{"compound": "one Bi atom on free-standing monolayer 1H-WS2 with one W vacancy", "method": "HSE06+rVV10 on r²SCAN+rVV10 geometries", "remark": "not checked against measurements; leaving the opening costs more", "through-sheet diffusion barrier from the deepest site [eV]": 2.42}
{"compound": "lone lithium adatom on suspended monolayer 1H-WS2 with a tungsten monovacancy", "method": "rev-vdW-DF2 on r²SCAN+rVV10 geometries", "remark": "not checked against measurements; leaving the opening costs more", "through-sheet diffusion barrier from the deepest site [eV]": 0.73}
{"compound": "single Pt atom on freestanding GaSe monolayer with one Se vacancy in the top Se layer", "method": "rev-vdW-DF2 on r²SCAN+rVV10 geometries", "remark": "not checked against measurements; the path crosses beside the opening", "through-sheet diffusion barrier from the deepest site [eV]": 3.29}
{"compound": "single Ir adatom on free-standing pristine monolayer 1H-WSe2 under 2% biaxial tensile strain", "method": "HSE06+rVV10 on r²SCAN+rVV10 geometries", "remark": "not checked against measurements; may not be converged", "through-sheet diffusion barrier from the deepest site [eV]": 1.57}
{"compound": "one Y atom on free-standing monolayer 1H-MoTe2 with two Te vacancies, one in each face and as close as they can be", "method": "HSE06+rVV10 on r²SCAN+rVV10 geometries", "remark": "not checked against measurements; leaving the opening costs more", "through-sheet diffusion barrier from the deepest site [eV]": 1.36}
{"compound": "single V adatom on a free-standing pristine 1H-MoSe2 monolayer", "method": "HSE06+rVV10 on r²SCAN+rVV10 geometries", "remark": "not checked against measurements; the top is a crossing of two electronic states; assumes that the spin changes freely", "through-sheet diffusion barrier from the deepest site [eV]": 1.64}
{"compound": "one tungsten atom on free-standing monolayer 1H-WSe2 with oxygen in place of one selenium of the upper face", "method": "HSE06+rVV10 on r²SCAN+rVV10 geometries", "remark": "not checked against measurements; the top is a crossing of two electronic states; assumes that the spin changes freely; a lower state that displaces an atom of the sheet isn't counted", "through-sheet diffusion barrier from the deepest site [eV]": 2.50}
{"compound": "one Nb atom on free-standing pristine monolayer 1H-WSe2", "method": "HSE06+rVV10 on r²SCAN+rVV10 geometries", "remark": "not checked against measurements; assumes that the spin changes freely; a lower state that displaces an atom of the sheet isn't counted", "through-sheet diffusion barrier from the deepest site [eV]": 1.74}
{"compound": "lone palladium adatom on suspended monolayer 1H-MoTe2 with a molybdenum monovacancy", "method": "rev-vdW-DF2 on r²SCAN+rVV10 geometries", "remark": "not checked against measurements; leaving the opening costs more", "through-sheet diffusion barrier from the deepest site [eV]": 2.51}
{"compound": "one Cr atom on free-standing monolayer h-BN with a 21.8° tilt boundary of pentagons and heptagons, with N-N bonds", "method": "r²SCAN+rVV10", "remark": "not checked against measurements", "through-sheet diffusion barrier from the deepest site [eV]": 2.55}
{"compound": "isolated Zr atom on free-standing monolayer 1H-MoS2 containing a tilt grain boundary of misorientation angle 21.8° made of 5- and 7-membered rings with S-S homoelemental bonds", "method": "HSE06+rVV10 on r²SCAN+rVV10 geometries", "remark": "not checked against measurements; leaving the opening costs more", "through-sheet diffusion barrier from the deepest site [eV]": 2.01}
{"compound": "one Cr atom on free-standing monolayer 1H-MoTe2 with one Mo vacancy", "method": "rev-vdW-DF2 on r²SCAN+rVV10 geometries", "remark": "not checked against measurements; leaving the opening costs more", "through-sheet diffusion barrier from the deepest site [eV]": 4.92}
{"compound": "Al on free-standing graphene with an O_4 divacancy (O substituting rim carbons)", "method": "rev-vdW-DF2 on r²SCAN+rVV10 geometries", "remark": "not checked against measurements", "through-sheet diffusion barrier from the deepest site [eV]": 1.30}
{"compound": "single Al atom on freestanding 1T-SnS2 monolayer with two S vacancies at nearest sites on opposite faces", "method": "rev-vdW-DF2 on r²SCAN+rVV10 geometries", "remark": "not checked against measurements", "through-sheet diffusion barrier from the deepest site [eV]": 1.82}
{"compound": "single Cu atom on freestanding GaSe monolayer with one Se vacancy in the top Se layer", "method": "rev-vdW-DF2 on r²SCAN+rVV10 geometries", "remark": "not checked against measurements; leaving the opening costs more", "through-sheet diffusion barrier from the deepest site [eV]": 1.28}
{"compound": "one Sn atom on free-standing graphene with a divacancy", "method": "HSE06+rVV10 on r²SCAN+rVV10 geometries", "remark": "not checked against measurements; the highest hop lies on one face, not in the crossing; leaving the opening costs more", "through-sheet diffusion barrier from the deepest site [eV]": 2.38}